Task: estimate the DFT (PBEsol) result for W2GaC (R3m) (on the lattice of V2GaC) (remark: without LO-TO splitting).
Answer: highest-frequency Γ mode without LO–TO splitting 810 cm⁻¹

Task: estimate the hybrid DFT (HSE06) result for H₄CrO₂Br₂ (C2/m) (remark: doubtful: it relaxed to a cell whose proportions differ from the given one's by over 8%).
Answer: formation energy per atom -1.15 eV per atom

Task: estimate the DFT (PBEsol) result for Mg6ZnO7 (I4/mmm) (+2.4% biaxial strain in the (110) plane, other dimensions held).
Answer: E_strain 11.56 meV/atom and average of the two in-plane principal stresses (tension taken as positive) 8.067 GPa

Task: estimate the DFT (PBEsol) result for CaAg₂S₂ (P3̄m1).
Answer: density 5.362 g/cm^3, mean nearest-neighbour distance 2.633 angstrom, a 4.129 angstrom, unit-cell edge length c 6.712 angstrom and average distance from the Ca site to its 6 nearest neighbors 2.829 angstrom

Task: estimate the r²SCAN-L result for NaRhSe₂ (R3̄m).
Answer: electron effective mass 0.32 m0

Task: estimate the SCAN+rVV10 result for Mg2SiO4 (Fd-3m) (+1% biaxial strain in the (110) plane).
Answer: theoretical band gap 5.77 eV
When unstrained Mg2SiO4 (forsterite, Pnma) is measured, the optical gap is 7.5 eV (single crystal, onset of absorption, possibly excitonic, band gap may be higher, optical transmission).

Q: What does hybrid DFT (HSE06) give for CaAl₂Te₄ (P4/nbm)?
A: The theoretical band gap is 1.98 eV.

Task: estimate the hybrid DFT (HSE06) result for Be₄SO₃ (Amm2) ((001)-plane biaxial strain: +1%).
Answer: theoretical band gap 4.26 eV

Q: What does MS-B86bl give for CuTiP₂ (P4/nmm) (at the lattice parameters of CuZrP₂) (remark: doubtful: the average over energy may be far from the value at the Fermi level itself, and can even change the other way)?
A: The density of states N(E) averaged over approximately EF ± 0.2 eV is 0.389 states/eV per atom.

Q: What does PBEsol+D3(BJ) give for Cu₂BrI (P4₂cm) (remark: without LO-TO splitting)?
A: The highest-frequency Γ mode without LO–TO splitting is 318 cm⁻¹.

Q: What does DFT (PBEsol) give for BiTlF₆ (R3̄) (+2.4% biaxial strain in (101̄0), no Poisson relaxation)?
A: The mean nearest-neighbour distance is 2.186 angstrom, the smallest first-neighbour distance of thallium is 2.171 angstrom and the longest Tl bond length in the first coordination shell is 2.183 angstrom.

Task: estimate the PET-OMat-S (machine-learned potential) result for Ta₃Fe (P4/mmm).
Answer: wavenumber of the lowest-lying optical phonon at the Brillouin zone centre (negative if imaginary) 97.94 cm⁻¹

Q: What does DFT (PBEsol) give for ScZrRuAu (P4mm)?
A: The wavenumber of the lowest-lying optical phonon at the Brillouin zone centre (negative if imaginary) is 86.78 cm⁻¹.

Q: What does DFT (PBEsol) give for Bi2SiO5 (Cmc21) (-3% uniaxial strain along [100])?
A: The static relative permittivity is 31.7.
Measurements on unstrained Bi2SiO5 (orthorhombic, Cmc21) find a static permittivity of 30.

Q: What does DFT (PBEsol) give for CaCuMgSi2 (I-4m2)?
A: The density of states N(E) averaged over approximately EF ± 0.2 eV is 0.201 states/eV per atom, the VRH shear modulus G is 51.07 GPa, the polycrystalline Young's modulus (Hill) is 124.7 GPa, the elastic constant C11 is 127.6 GPa, the elastic constant C12 is 44.19 GPa and the elastic constant C13 is 40.35 GPa.

Q: What does HSEsol give for CuSnAs (P6₃mc)?
A: The theoretical band gap is 0.00 eV.

Q: What does hybrid DFT (HSE06) give for PtInSi (F4̄3m)?
A: The theoretical band gap is 0.00 eV.

Task: estimate the DFT (r2SCAN) result for CuTl₃Sb₂Te₂ (P4̄m2).
Answer: wavenumber of the lowest-lying optical phonon at the Brillouin zone centre (negative if imaginary) 18.07 cm⁻¹

Task: estimate the DFT (PBEsol) result for NaIn₃Sb₂Te₂ (P4̄m2).
Answer: wavenumber of the lowest-lying optical phonon at the Brillouin zone centre (negative if imaginary) 24.78 cm⁻¹

Task: estimate the DFT (r2SCAN) result for La₂Ni₂Sn (Immm).
Answer: mean atomic volume 22.3 A^3/atom

Q: What does optB86b-vdW give for Nb₄C₃N (Fmm2)?
A: The density of states N(E) averaged over approximately EF ± 0.4 eV is 0.676 states/eV per atom.

Q: What does DFT (r2SCAN) give for La₂Y₂GePTe₂ (P2/m)?
A: The theoretical band gap is 0.00 eV.

Task: estimate the DFT (r2SCAN) result for Ti₈Hg (I4/mmm) (remark: without LO-TO splitting).
Answer: highest-frequency Γ mode without LO–TO splitting 268 cm⁻¹

Task: estimate the DFT-LDA result for Hf₄ZrS₅Se₅ (P3m1) (remark: doubtful: it includes the strain energy of another functional's geometry).
Answer: formation energy per atom -1.50 eV per atom

Task: estimate the SCAN result for MoPt₂Al (P4/mmm).
Answer: density of states N(E) averaged over approximately EF ± 0.2 eV 0.734 states/eV per atom and Fermi-surface average of vF 4.135 10⁵ m/s

Q: What does HISS give for NiAs-type scandium monotelluride (under uniaxial strain of -2% in the [11̄00] direction) (remark: doubtful)?
A: The E_strain is 2.361 meV/atom.

Task: estimate the PET-MAD-S 1.6 (machine-learned potential) result for InLaYAl (F-43m).
Answer: mean atomic volume 27.4 A^3/atom

Q: What does PBE0 give for hafnium silicate (HfSiO₄) (I4₁/amd) (external pressure of 15 GPa)?
A: The theoretical smallest valence-to-conduction band gap at the same k-point is 8.920 eV.

Task: estimate the DFT (PBEsol) result for ScGa₂N₃ (Imm2).
Answer: elastic-constant Debye temperature TD 507.2 K

Q: What does DFT (PBEsol) give for Au3Pt (I4/mmm)?
A: The phonon-induced electrical resistivity parallel to the basal plane at room temperature is 2.661 uOhm cm, the phonon-induced electrical resistivity in the c direction at room temperature is 2.052 uOhm cm, the λ is 0.106 and the electron mean free path at room temperature is 45.23 nm.

Q: What does DFT (PBEsol) give for ScYO₂ (R3̄m)?
A: The mean atomic volume is 15.2 A^3/atom.

Q: What does DFT (PBEsol) give for AuCu₅Al₂ (I4/mmm)?
A: The mean atomic volume is 12.8 A^3/atom.